First-principles data

Formula, Symmetry, Functional, E_form [eV atom⁻¹]
4H-barium rhodate, P63/mmc, PBEsol, -1.72